Calculated properties

Task: estimate the r²SCAN result for a recoiling O atom in MgO in #225 (bonded to 6 Mg, 184-atom cell at 0 K, kicked along [-0.73 -0.14 -1], 37° from pointing at a bonded neighbour, on a line that passes 0.6 Å from the O atom 2.9 Å ahead, one trajectory after a recoil of 27.1 eV) (remark: not checked against measurements).
Answer: excess potential energy ΔE_pot over the pristine lattice at the trajectory's highest-energy snapshot 21.04 eV

Task: estimate the transition-state theory on HSE06-D3(BJ)//r2SCAN+rVV10 result for the reaction Ru(tmm)(CO)3 → Ru(tmm)(CO)2* + CO (Ru(tmm)(CO)3 = tricarbonyl(trimethylenemethane)ruthenium) at a full inhibitor layer of acetic acid (bound by AcOH + OH* → C2H3O2* + H2O; 4.1 per nm²), less one molecule per cell, on amorphous TiO2 surface bearing 4.1 OH groups per nm² (1.46 nm² cell, gas at 10 Pa) (remark: not checked against measurements; from a constrained structure, not a true saddle; one patch of a glass that a learned potential made; with estimated vibrations).
Answer: log10 of the rate constant from the adsorbed state in s⁻¹ at 250 °C -4.5

Task: estimate the LAK on r2SCAN geometries result for an O atom (bonded to 3 In and 1 Zn at 1.96 to 2.35 Å) in low-density non-crystalline InGaZnO4 (mass density 5.24 g/cm³) (defect-free, quenched sample 3) (remark: such values missed their lab check; a learned potential made the glass).
Answer: ¹⁷O C_Q 2.62 MHz

Q: What does r²SCAN give for Ni diffusion by exchange with a vacancy in MoSi2 in #139 (on Si's site, paired with a vacancy of Si)?
A: The net atomic charge of Ni from Bader analysis, lowest-energy state is -0.14 e, the μ(Ni) in the lowest-energy state is 0.68 μB, the ΔV_rel (ground state) is -1.9 Å³, the closest Ni-Si contact in the lowest-energy structure is 2.42 Å and the closest Ni-Mo contact in the lowest-energy structure is 2.60 Å.

Task: estimate the PBE0-D3(BJ) on r2SCAN+rVV10 geometries result for one Ne atom in amorphous SiBCN with 8% H (modelled as Si28B24N54C8H10) (at one cell's bottleneck, in a ring of 6 Si, 3 B, 2 C and 7 N atoms, centred 1.53 Å from the nearest atom of the undisturbed glass, closest contact Ne to H 1.89 Å) (remark: not checked against measurements; the glass is a bond-switching model).
Answer: energy barrier for permeation from the gas phase to the highest saddle point on the most favourable path through the glass 0.48 eV and diffusion activation energy ED (maximum along the most favourable pathway through the glass, measured from the most stable site) 0.55 eV

Task: estimate the PBE0-D3(BJ)//ωB97X-D3(BJ) result for the electron-induced dipolar dissociation of gaseous CrOCl into O⁻ and CrCl⁺ (remark: not checked against measurements).
Answer: minimum energy thermochemically required for the reaction at 0 K 11.59 eV

Q: What does ωB97M-V//ωB97X-D3(BJ) give for the gas-phase oxidative addition MoCl4 + H2O → MoH(OH)Cl4?
A: The Eckart tunneling correction factor for the highest transition state on the singlet pathway at 100 °C is 2.6, the Eckart tunneling correction factor for the highest transition state on the singlet pathway at 200 °C is 1.8, the Eckart tunneling correction factor for the highest transition state on the singlet pathway at 300 °C is 1.5 and the Eckart tunneling correction factor for the highest transition state on the singlet pathway at 400 °C is 1.3.

Task: estimate the harmonic transition-state theory on r2SCAN+rVV10//rev-vdW-DF2 result for the surface reaction SiN(CH3)2_ads → N(CH3)2_ads + Si_ads on single-crystal Mo(110) (remark: the same calculation in rev-vdW-DF2 missed its lab check on barriers).
Answer: 200 °C forward rate constant, log10(k/s⁻¹) 5.6, 300 °C forward rate constant, log10(k/s⁻¹) 6.7, 400 °C forward rate constant, log10(k/s⁻¹) 7.5 and log10 kb (s⁻¹ per site, unit coverages) at 300 °C 4.5